formula & symmetry & theory & result \\
\hline
Nb6FeSn & Pm-3 & DFT (r2SCAN) & heat of formation -0.07 eV per atom \\
Ag2Sc2US6 & C2/m & hybrid DFT (HSE06) & calculated minimum direct band gap 2.50 eV \\
YbOsO3 & Cmcm & DFT (r2SCAN) & real relative permittivity (n² − k²) at 633 nm 4.3; ε2 at 633 nm 3.9 \\
Cu2HgSiSeS3 & Cm & DFT (r2SCAN) & second-order elastic constant C44 38.2 GPa; second-order elastic constant C55 37.4 GPa; second-order elastic constant C66 18.6 GPa; second-order elastic constant C15 -1.3 GPa; second-order elastic constant C25 -0.1 GPa; second-order elastic constant C35 -0.8 GPa \\